DFT results

Within r2SCAN+rVV10, rock-salt lanthanum monosulphide is found to have a shear modulus of 42.3 GPa, a Young's modulus of 109 GPa, a Poisson ratio of 0.29, a density of 5.63 g/cm³, a hydrostatic bulk modulus of 87.8 GPa and a universal anisotropy index of 2.7. Measurements on it find a density of 5.61 g/cm³ (cubic, 298 K) and a bulk modulus of 89 GPa.

Within r2SCAN meta-GGA, Rh2SnBi [P-6m2] is found to have a quadrupole coupling size (Bi) of 204 MHz and a highest NQR line (Bi) of 34.0 MHz.

hexagonal FeTa4S8 [No. 194] was studied in r2SCAN meta-GGA, where its site moments (Fe) equals 3.22 μB.

tetragonal AgCuCdGeSe4 [No. 82] was studied in HSE06 hybrid DFT, where its calculated least direct gap equals 0.82 eV, its calculated band gap with spin-orbit coupling equals 0.73 eV and its calculated least direct gap with spin-orbit coupling equals 0.73 eV.